cesium scandium selenide (CsScSe₂) in P6₃/mmc by HSE06 => V/N 29.2 Å³/atom
Sc₄C₂SbHF in P6₃mc by r2SCAN => net spin moment 0.00 μB/atom
BaPbCo₂Fe₂F₁₂ in Cc by HSE06 => net spin moment 0.11 μB/atom
lanthanum indium selenide (LaInSe) in P4/nmm by r²SCAN+rVV10 => net spin moment 0.00 μB/atom
magnesium gallium aluminum oxide (Mg₂Ga₂Al₄O₁₁) in C2/m, (100) facet by r2SCAN => IP 7.47 eV
LiGaO2 in I41/amd by DD-RSH-CAM with spin-orbit coupling => calculated DD-RSH-CAM minimum direct gap minus fundamental gap 0.25 eV
Hg8Cd15SnSe8S16 in P1, (11-1) surface by r²SCAN+rVV10 => surface energy 0.39 J/m2
gadolinium chromium oxide (Gd₂Cr₃O₁₂) in Fddd by r2SCAN => elastic shear modulus 29 GPa, Young's modulus 76 GPa
K₂PbSnBr₂Cl₄ in P2₁/c, Cl-site S (S_Cl) by r²SCAN+rVV10, against HSE06's band edges => depth of the defect's deepest level from the nearer band edge 0.42 eV, depth of the impurity acceptor level above the top of the valence band 0.42 eV
scheelite-type yttrium vanadate in I4₁/a by r2SCAN => theoretical density 4.78 g/cc, energy relative to competing phases 24 meV per atom, cohesion energy 6.63 eV per atom; vs experimental value: YVO4 (I41/amd): density 4.22 g/cm³ (298 K)
titanium rhodium platinum nitride (Ti₁₃Rh₄Pt₁₅N₆) in Pm3̄m by r2SCAN => calculated band gap 0.00 eV
sodium lithium oxide (NaLiO) in P4/nmm by TDDFT on the F centre (PBE0, in an embedded cluster) => mean F-band absorption energy E_abs from time-dependent DFT 3.76 eV, lowest F-center absorption energy (TDDFT) 3.70 eV, TD-DFT splitting of the F-centre absorption band 0.16 eV
BeZnAsI in P3m1 by r²SCAN+rVV10 => theoretical density 4.62 g/cc, energy relative to competing phases 179 meV per atom, cohesion energy 2.72 eV per atom
Zn₂Ga₄Se₅S₃ in P2₁, antisite Zn on the Ga sublattice (Zn_Ga) by the study of a defect in HSE06 (with r²SCAN+rVV10's lattice and size correction) => HSE06 defect acceptor level above the VBM 0.33 eV, distance of the deepest charge transition level from the closer band edge, calculated with HSE06 0.33 eV
hafnium zirconium iron silicide (HfZrFe₄Si₂) in P4/mmm by HSE06 => calculated E_g^dir 2.06 eV, calculated band gap with SOC 2.02 eV
lithium zirconium nitride (Li₂₃Zr₁₂N₂₃) in P1 by r2SCAN => elastic shear modulus 111 GPa, Young's modulus 261 GPa
(111̄) ScSbO₄ surface in P2₁/c by HSE06, as a correction to r²SCAN+rVV10 => ionization energy (HSE06) 8.82 eV, electron affinity (EA) from the HSE06 hybrid functional 4.68 eV
Li4MgZn2S5 in P-4m2, P on S's site by r2SCAN => RT width of the acceptor PL band 0.46 eV
RbLa₃Hf₄Sb₂Te₂O₂₄ in P1 by r2SCAN => net spin moment 0.00 μB/atom
potassium yttrium zirconium selenide (K₆YZr₄Se₁₀) in P1̄ by r²SCAN+rVV10 => bulk elastic modulus 42 GPa
copper tantalum niobium oxide (Cu₁₃Ta₃Nb₉O₃₆) in P1 by r2SCAN => theoretical density 5.52 g/cc, energy relative to competing phases 53 meV per atom, cohesion energy 5.97 eV per atom, N(E_F) 0.19 per eV per atom
Zr16Co2As17 in R-3m by r2SCAN (remark: with most of the surface rearranged) => elongation of the Wulff shape 1.34, equilibrium morphology flatness 1, fractional area of the dominant set of symmetry-equivalent faces on the Wulff polyhedron 47 %, weighted surface energy of the Wulff shape 1.36 J/m2, formation energy ΔE_f for a 5 nm crystallite -1.008 eV per atom, Wulff crystal sphericity 0.93
HfOS in P4/nmm by r²SCAN+rVV10 => V/N 13.4 Å³/atom
MgCoIr in Cmcm by r2SCAN => net spin moment 0.00 μB/atom
CrZr₃₁O₁₅N₃₃ in P1 by r2SCAN (remark: the magnetic order is undecided) => largest local moment 1.05 Bohr magnetons
Lu₃Si₆N₁₁ in P4bm by r2SCAN => elastic shear modulus 95 GPa, Young's modulus 234 GPa
lead bismuth telluride (Pb₄Bi₅Te₅) in Imm2 by r²SCAN+rVV10 => bulk elastic modulus 39 GPa
Rh-Au-Zn compound Rh₃Au₃Zn₄ in Pmma by r2SCAN => formation energy from the elements -0.30 eV per atom
CaCu2O4 in I41/a by r²SCAN+U => V/N 10.9 Å³/atom
sodium copper fluoride (Na₃CuF₆) in R3̄ by r²SCAN+U => formation energy from the elements -2.49 eV per atom
Li₂MgSiTe₄ in I4̄ by r²SCAN+rVV10 => net spin moment 0.00 μB/atom
Mg-Pt-Sn compound MgPt₂Sn₃ in P4₂/mcm by r2SCAN => theoretical density 9.81 g/cc, energy relative to competing phases 67 meV per atom, cohesion energy 4.39 eV per atom, N(E_F) 0.28 per eV per atom